Simulation summary

With r2SCAN+rVV10, we obtain for perovskite SrTiO3 with 1 Ba for Sr in 4 formula units ((111) film at -2% biaxial strain, space group Pm) (remark: not checked against measurements; for one orientation of the dopants) an effective coordination number of Sr of 11.9, a largest displacement of Sr from its ideal site of 0.04 Å, a mean bond length of Ti of 1.941 Å, a shortest bond of Ti of 1.901 Å, an effective coordination number of Ti of 6 and a largest displacement of Ti from its ideal site of 0.05 Å.
With r2SCAN+rVV10, we obtain for t-phase ZrO2 (P42/nmc) with 3.12% Sr (cation-site basis) and 1.56% compensating O vacancies (O-site basis) (clamped to the polar phase's (111) plane at -2% biaxial strain, in its own lowest orientation, one quasi-random Zr31SrO63 cell) an effective coordination number of Sr of 7.1, a mean bond length of Sr of 2.467 Å, an effective coordination number of Zr of 6.6, a mean bond length of Zr of 2.144 Å, an effective coordination number of O of 3.3 and a mean bond length of O of 2.147 Å.